DFT results

Formula	Symmetry	Functional	Result
Tl3Na	P6_3/mmc	r²SCAN	total magnetic moment per atom 0.00 Bohr magnetons per atom
S2Br2Cl2O3	P-1	r2SCAN+D4	density 2.79 g/cc; energy above the lowest-energy combination of other phases 47 meV per atom